| Formula | Space group | Case | Method | Remark | Result |
|---|---|---|---|---|---|
| amorphous indium gallium oxide with an atomic In:Ga ratio of 1:5 | - | Ga atom (neighbours O at 1.83, 1.85 and 1.87 Å; H at 1.52 Å; nearest metal Ga at 2.83 Å; 1.52 Å from the defect) at an O vacancy holding two H (charge 0; as two H on metals; the missing O was bonded to 3 Ga; nearest metals Ga at 1.9 Å, Ga at 1.9 Å, Ga at 2.1 Å, Ga at 3.1 Å and Ga at 3.6 Å) | LAK ΔSCF on r²SCAN geometries | not checked against measurements; a learned potential made the glass | Ga 2p binding energy relative to the average for gallium in the defect-free film -0.50 eV |
| low-cristobalite SiO2(101) (single-silanol coverage: 4.9 nm⁻²) | - | band of the Si-O stretch of O bonded to La and Si (the lower in wavenumber of 2 such; one mode per cell) at the reacting site before the step La-O-H* + HfCl4 → La-O-HfCl3* + HCl (earlier: LaCp3 binds at O-H and loses Cp as CpH, then H2O replaces the grafted group's Cp with OH, releasing CpH (twice)), in-plane cell area of 1.6 nm² | PBEsol | such values missed their lab check in r2SCAN+rVV10; other bonds also changed, which the equation doesn't show | vibrational frequency in the harmonic approximation 1008 cm⁻¹ |
| wurtzite ZnO | P63mc | Pt on Zn's site, charge -1, 1 unpaired electron, Pt relaxed off the site, no free-carrier scattering, 1e20 defects/cm³ | PBEsol (partly with r²SCAN force constants) + T-matrix and Boltzmann transport | the same calculation in r2SCAN missed its lab check on dopants that give free carriers; the defect's scattering is probably a little low; leaves out scattering by the defect's spin or reorientation; the longest shear waves are probably too slow | mode-averaged phonon-defect scattering rate at ν = 0.5 THz 0.37 ns⁻¹; mode-averaged phonon-defect scattering rate at ν = 1 THz 160 ns⁻¹ |
| bare Cu(111) slab | - | N atom (in C6H14N; bonded to 2 C, and to 2 Cu of the surface) of the adsorbed product of the step SiH3(NiPr2) → SiH3* + NiPr2*, coverage 1.14 × 10¹⁴ cm⁻² | r²SCAN ΔSCF on r²SCAN+rVV10 geometries | its lab check passed, but had no case like this; the product may have lower forms | N 1s BE (vs. E_F, one-point calibration to experiment) 397.28 eV |
| decomposition of *HCOOH to *HCO and *OH on C2H5-modified Ru(10-15) (C2H5 coverage 5.9 nm⁻²) | - | in-plane cell area 1.35 nm² | rev-vdW-DF2 | the layer has a lower arrangement that the search missed; the barrier may be too high, as the path starts above the reactants' lowest state; the layer rearranges into a higher form than its reference, and a lower one may exist; the search may have missed a lower arrangement of the layer | length of the breaking C-O bond in the transition state 1.61 Å; magnitude of the imaginary frequency at the transition state in the rigid-slab approximation 74 cm⁻¹; Bader charge on the adsorbate in the transition state (net) -0.75 e; ZPE difference between transition state and initial state -0.03 eV |
| Ta | Im-3m | free-standing 1.97 nm diameter [111] nanowire, 48 atoms per repeat | RPBE on rescaled r²SCAN geometries | this method missed its lab check on elements' work functions | work function 4.31 eV |
| gaseous ZnCp | - | name: (cyclopentadienyl)zinc | binary-encounter-Bethe (BEB) theory on G0W0 levels//ωB97X-D3(BJ) | this method missed its lab check | total electron ionization (EI) cross-section maximum 15.1 Å² |
| hydroxylated α-Al2O3(0001) slab bearing 15.3 bridging OH per square nanometer of surface | - | band of the antisymmetric C-H stretch of CH3 bonded to Si (6 modes per cell) at the reacting site before the step O-SiMe3* + AlMe3 → O-AlMe2* + SiMe4 (earlier: SiMe3(NMe2) binds at O-H and loses NMe2 as HNMe2), in-plane cell area of 1.4 nm² | r²SCAN+rVV10 | such values missed their lab check in r2SCAN+rVV10 | minimum harmonic wavenumber among the band's modes 3071 cm⁻¹; upper end of the band's harmonic frequency range 3098 cm⁻¹ |
| single antimony adatom supported on monolayer ZrS2 in the 1T phase | - | - | transition-state theory on HSE06//r²SCAN+rVV10 | the same calculation in r2SCAN+rVV10 missed its lab check on barriers; the program warned about an electronic state; may depend on the cell and k-mesh; the prefactor is assumed, and may be tenfold off | adatom hop rate per path along the easy diffusion direction at 25 °C 920000 s⁻¹; adatom hop rate per path along the easy diffusion direction at 100 °C 2.7e+07 s⁻¹; adatom hop rate per path along the easy diffusion direction at 250 °C 1.4e+09 s⁻¹; adatom hop rate per path along the easy diffusion direction at 400 °C 1.3e+10 s⁻¹ |
| amorphous In-Ga-Zn oxide (In:Ga:Zn = 5:1:3) | - | In atom (bonded to 6 O; 2.82 Å from the defect) at interstitial H (charge -1; as a hydroxyl; nearest metals Zn at 2.5 Å, Zn at 2.8 Å, In at 2.8 Å, In at 2.8 Å and Zn at 2.8 Å) | LAK on r²SCAN geometries | such values missed their lab check, which had only other elements; a learned potential made the glass; it may ionize in a larger cell; metals trap two of the electrons, and in HSE06 such forms are almost never as stable as charge +1; includes a lasting rearrangement of the glass | QCC C_Q for In-115 292 MHz |
| (100)-oriented Si0.5Ge0.5 with a 2×1 surface whose dimer atoms each carry one Cl | - | etch step (*Ge)2SiCl2 + H(g) → (*Ge)SiHCl2 + *Ge• (H• breaking the Si-Ge back bond, from the Si side; once the site has reacted with 1 Cl2), site with one Si having initial d(Si–Cl) = 2.03, 2.09 Å and d(Si–Ge) = 2.37, 2.43 Å, breaking the 2.43 Å bond, cell area 1.22 nm² | transition-state theory on HSE06-D3(BJ)//r²SCAN+rVV10 | this method missed its lab check on barriers; a lower path may exist; for an etchant aimed at that atom, though a free one may go elsewhere; includes the strain of a crowded layer; one random arrangement of the alloy; semilocal DFT tends to lower or remove radicals' barriers; the saddle may be that of another motion | log10 reaction rate (s⁻¹ per free site, from gas, 1 Torr, 25 °C) 3.8; log10 reaction rate (s⁻¹ per free site, from gas, 1 Torr, 250 °C) 4.3; log10 reaction rate (s⁻¹ per free site, from gas, 1 Torr, 600 °C) 4.7 |
| IrAl | #221 | lithium diffusion by exchange with a vacancy, substitutional on the Al site, paired with V_Al | RPBE on r²SCAN geometries | not checked against measurements; an upper bound; activation energies built on it missed their lab check | migration barrier in all three dimensions 2.34 eV; energy of the highest solute–vacancy exchange transition state above the lowest-energy solute–vacancy pair 2.00 eV |
| organosilicate glass (SiCOH) with one methyl group to three Si (modelled as Si30C10O55H30) | - | reaction Si-CH3 + H2S → Si-SH + CH4 of one molecule with one Si-CH3 bond, at one 1.83 Å bond picked as typical, with the attacked Si bonded to 3 O and 1 C, and the leaving C to 3 H and 1 Si at angles of 110°, 111° and 112° to the bond, with the molecule beside it, before it reacts | r²SCAN+rVV10 | the glass is a bond-switching model | Si–C distance (attacked atom to leaving atom) 1.83 Å; Si(attacked)–S(molecule) distance 5.65 Å; S–H distance (S from the molecule, H the transferred atom) 1.34 Å; C···H distance (leaving atom to transferred atom) 6.23 Å |
| heavily beryllium-doped BP (F-43m, 2.7×10²¹ dopant atoms/cm³ on 6.25% of the boron sites) | - | periodically doped with neutral impurities, r2SCAN cell parameters from before doping | r2SCAN | not checked against measurements | difference in Fermi level depth in the valence band (with SOC minus without, undoped host, rigid bands, equal hole count) 0.014 eV |
| cubic Ga₇AlAs₈ | F4̄3m | Br-on-As substitution, ordered alloy, 16e, Ga×4 at 2.46 Å on average, atoms exchanged with elemental reservoirs | r²SCAN with HSE06 band edges | not checked against measurements | defect formation energy E^f for a mid-gap Fermi level 1.23 eV; favoured charge state with the Fermi energy at the middle of the band gap 2 e |
| face-centered cubic Co | - | Pt_Co | PBEsol | the same calculation in RPBE missed its lab check | defect relaxation volume 5.5 Å³; formation energy sensitivity to equibiaxial tensile strain in the (111) plane, ∂E_form/∂ε -120 meV/%; strain derivative of the defect formation energy under uniaxial tension along [100] -22 meV/% |
| amorphous multicomponent oxide with In, Ga and Zn cations in a mole ratio of 2:3:1 | - | Zn atom (bonded to 4 O at 1.94 to 2.01 Å), pristine structure from quench run 8 | HSE06 on r²SCAN geometries | such values missed their lab check; a learned potential made the glass | C_Q (e²qQ/h) of ⁶⁷Zn 15.4 MHz |
| GaN(0001) with OH on 75% and H2O on 25% of the top-layer Ga atoms | - | reaction O-H* + InMe3 → O-InMe2* + CH4 (first ligand exchange), A = 1.05 nm² per surface cell | ωB97M-V//r²SCAN+rVV10 | not checked against measurements; other bonds change too; the polar slab has an unscreened field | adsorption energy before reaction (negative if bound) -0.93 eV; net reaction energy including product desorption, from separated reactants to separated products -2.09 eV; energy change from separated reactants to products still adsorbed on the surface -2.30 eV; energy needed to release the adsorbed product into the gas phase 0.22 eV |
| rutile SnO2 | - | Ca_Sn, charge +1, spin 3/2, about Cs symmetry, nucleus: Sn with 6 O at 2.00 to 2.13 Å, 2.13 Å from the atom with the most spin | HSE06 | the ground state is unsure | spin-up minus spin-down electron count in the atom's Voronoi cell -0.006 electrons; s-orbital spin population in the atom's PAW sphere -0.004 electrons; p-projected spin magnetization within the atom's PAW sphere -0.007 electrons; d-projected spin magnetization within the atom's PAW sphere -0.002 electrons; atomic f spin population ρ_f (PAW sphere) 0.001 electrons |
| Ge_Ga near the a-HfO2/a-InGa3Zn2O8 interface | - | 4-coordinated site (all O) in amorphous InGa3Zn2O8, 0.6 Å away from interface 2 | r2SCAN | one site in one model; shallow levels aren't counted; includes a wider rearrangement of the stack | stable charge state q for any E_F in the a-InGa3Zn2O8 gap 1 e |
| (-111) face of monoclinic-phase HfO2 hydroxylated to 2.3 terminal and 2.3 bridging OH nm⁻² with 2.3 coadsorbed H2O nm⁻² | - | N atom (in C12H33HfN4; bonded to 2 C and Hf; one of 2 alike) of reacted Hf(NEtMe)4 (turned into C12H33HfN4 (with H from the slab, on Hf and O)), coverage 0.76 × 10¹⁴ cm⁻² | PBEsol ΔSCF on r²SCAN+rVV10 geometries | its lab check passed, but had no case like this; other products may be lower | N 1s core-level binding energy (CLBE, from the surface's pre-adsorption vacuum level, aligned to one measured peak) 402.46 eV |
| HfN | Fm-3m | randomly placed Ru atoms on Hf sites, 12.0 per 100 lattice sites, or 24% of the Hf sites, atoms at rest, averaged over directions | PBEsol + Kubo-Greenwood | the true value may be far higher, owing to localization; not fully relaxed | ρ_res 452 μΩ·cm; ratio of residual resistivity ρ_0 to defect content 38 μΩ cm per % of sites |
| N diffusion along the coherent interface of Rh(111) with Ru(0001) | - | matched at 1:1 surface cells, rotated by 0°, Ru strained by -0.6% and -0.6% | RPBE | the same calculation in r2SCAN missed its lab check; an idealized interface | E(substitutional N) − E(most stable N state there) 1.09 eV; energy of N in the interstitial position above its ground-state configuration there 0.00 eV |
| the gas-phase dissociation Ga(NMe2)⁺ → Ga + NMe2⁺ (rearranged) | - | - | ωB97M-V//ωB97X-D3(BJ) | not checked against measurements | dissociation energy D_0 1.45 eV |
| free-standing monolayer h-BN with a four-atom hole (one N and its three neighbours) whose 6 rim atoms each carry one H, plus one adsorbed Sc atom | - | at the top of the penetration barrier | r²SCAN+rVV10 | - | distance of the atom from the monolayer mid-plane 0.09 Å; Sc Bader charge 0.63 e; Sc magnetic moment (Hirshfeld) 0.77 Bohr magnetons; net magnetic moment (spin) 1 Bohr magnetons; minimum Sc–H distance 2.24 Å; minimum Sc–N distance 2.28 Å |
| amorphous Ga-Zn oxide (Ga:Zn = 1:2) | - | O atom (neighbours Zn at 1.95 Å (which has 3 O), Zn at 1.96 Å (4 O), Zn at 1.98 Å (5 O), Zn at 1.99 Å (4 O); 2.65 Å from the defect) at an O vacancy (charge 0; the missing O was bonded to 1 Ga and 3 Zn; nearest metals Zn at 1.4 Å, Ga at 1.7 Å, Zn at 1.9 Å, Zn at 2.4 Å and Zn at 3.4 Å), 1 eV broadening, energy scale calibrated to ZnO's measured peak | LAK with a full core hole on r²SCAN geometries | such values missed their lab check; a learned potential made the glass | E_onset (O K-edge, σ = 0.25 Mb) 531.88 eV; centroid energy of the O K-edge absorption spectrum between 528 and 548 eV 538.74 eV; E_peak (O K-edge XAS, peak 1 of 3) 534.3 eV; energy of the 2nd of 3 peaks in the O K-edge XANES 537.5 eV; E_peak (O K-edge absorption, peak 3 of 3) 543.8 eV |
| amorphous Ga-Zn oxide (Ga:Zn = 2:1) | - | O atom (bonded to 3 Ga at 1.88 Å), defect-free, quenched sample 3 | HSE06 on r²SCAN geometries | such values missed their lab check; a learned potential made the glass | ¹⁷O C_Q 6.01 MHz |
| amorphous In-Ga-Zn oxide (In:Ga:Zn = 2:1:3) | - | Zn atom (bonded to 3 O and 1 H; to 4 O without the defect; 1.80 Å from the defect) at an O vacancy holding one H (charge -1; as H on metal; the missing O was bonded to 2 In and 2 Zn; nearest metals Zn at 1.8 Å, Zn at 1.9 Å, In at 2.4 Å, In at 3.1 Å and Zn at 3.5 Å) | LAK on r²SCAN geometries | such values missed their lab check; a learned potential made the glass; the structure isn't a minimum in HSE06; it may ionize in a larger cell; metals trap two of the electrons, and in HSE06 such forms are almost never as stable as charge +1 | C_Q (e²qQ/h) of ⁶⁷Zn 21.4 MHz |
| HfF4(100) | - | reaction Hf* + 4 F* + 2 THF(g) → Hf vacancy + HfF4(THF)2(g) at a top Hf atom (originally bonded to 6 F), surface area of 1.52 nm² per cell | rev-vdW-DF2//r²SCAN+rVV10 | not checked against measurements | net reaction energy per atom removed 0.96 eV |
| 2H-MoS2 (P63/mmc) substitutionally doped with nitrogen to 7.7×10²⁰ cm⁻³ (2.08% of the sulfur sites) | - | bulk layered material, ordered neutral dopants, lattice constants fixed at pristine r2SCAN+rVV10 values, SOC neglected | r²SCAN on r²SCAN+rVV10 geometries | the same calculation in HSE06 missed its lab check | calculated energy gap change due to doping, between the band edges of host character -0.103 eV |
| a regular Al-O bond near the interface of amorphous Al2O3 on SnO(001) | - | 1.5 Å into the amorphous Al2O3 from interface 1, total charge 0, reaction: Al-O + H2 → Al-H + H-O | r²SCAN+rVV10 + harmonic transition-state theory | one path at one site in one model; only H's modes are counted, with one too many at the saddle; no tunnelling; not checked against measurements | hydrogen-to-deuterium isotope effect on the forward reaction rate at 125 °C 1.5; hydrogen-to-deuterium isotope effect on the forward reaction rate at 400 °C 1.4; reverse H/D kinetic isotope effect at 125 °C 2.7; reverse H/D kinetic isotope effect at 400 °C 1.6 |
| decomposition of *Ir(CH2CHCH2)3 to *Ir(CH2CHCH2)2 and *CH2CHCH2 on NH-modified Ir(111) (NH coverage 3.7 nm⁻²) | - | in-plane cell area 1.61 nm² | rev-vdW-DF2 | counts from the reactant's rearranged layer; the top may be too high, as its layer is in a higher form than the reactant's; the search may have missed a lower arrangement of the layer; DFT didn't follow the whole path; the saddle is mainly another motion than the bond's breaking | length of the breaking Ir-C bond in the transition state 2.97 Å; magnitude of the imaginary frequency at the transition state in the rigid-slab approximation 72 cm⁻¹; Bader charge on the adsorbate in the transition state (net) -0.02 e; ZPE difference between transition state and initial state -0.04 eV |